Computed values

compound & space group & system & theory & WF [eV] \\
\hline
Ca3Pd & - & (010) film, about 10 Å thick, with La for the outermost Ca & HSE06 & 2.7 \\
ZrMoGe(001) & Pnma & 8.3 Å thin film & r2SCAN & 4.2 \\
TiAs(001) & P2_13 & 7.5 Å thin film & r2SCAN & 4.0 \\
AgCuSb(100) & P4/nmm & 12.5 Å thin film & HSE06 & 4.7 \\
Zr5Ga3 & - & (101)-oriented film, roughly 7 Å in thickness, outermost Ga sites occupied by In & r2SCAN & 3.8 \\
Ti2ZnN(001) & Cmcm & 4.1 Å thin film & rVV10 & 3.9 \\
SrAl & - & (10-10)-oriented film, ~12 Å thick & TM & 2.8 \\
V5Ru6Zn & Cmmm & (010) surface, 12.6 Å film & HISS & 5.0 \\